First-principles data

Formula; Space group; Case; Theory; Remark; Result
conversion of Ta(NH3)F5* to Ta(NH2)(HF)F4* on N-terminated ε-TaN(10-11); -; -; harmonic transition-state theory on RPBE//rev-vdW-DF2; "the barrier may be far too high, as the path may not begin at the reactant's lowest pose; only an estimate, as no saddle converged"; "log10 of the forward rate constant in s⁻¹ (200 °C) -12.6; log10 of the forward rate constant in s⁻¹ (300 °C) -8.1; log10 of the forward rate constant in s⁻¹ (400 °C) -4.9; log10 of the backward rate constant in s⁻¹ (300 °C) 1.8"
gaseous MoO2Et⁺; -; singlet, cation of: ethyldioxomolybdenum; ωB97X-D3(BJ); -; "Hirshfeld charge on the Mo atom 1.17 e; Hirshfeld charge on each O atom -0.23 e; Hirshfeld charge on the ethyl ligand 0.29 e"
oxygen outdiffusion at the silicon-terminated (111) surface of C54 TiSi2; -; axes a < b < c, 1.5 O atoms/nm², from its most stable site 2.15 to 4.3 Å deep to that up to 2.15 Å deep; r²SCAN+rVV10 on rescaled rev-vdW-DF2 geometries; "not checked against measurements; the clean surface is partly reconstructed"; overall barrier (without zero-point energy) 0.53 eV
CuAl (310) surface; C2/m, #12; outer planes as cut: Cu/Al2/Al/Cu at depths of 0.0/0.4/0.5/0.9 Å, axes: 12.1 × 4.1 × 6.9 Å; optB88-vdW//rev-vdW-DF2; not checked against measurements; work function 4.62 eV